First-principles data

Crystal; Symmetry; Method; States at the Fermi level [per eV per atom]
Ba6PtAu2O; P21/c; r²SCAN; 0.57
monoclinic Mg3RhGa4 intermetallic; C2/m; r²SCAN; 0.29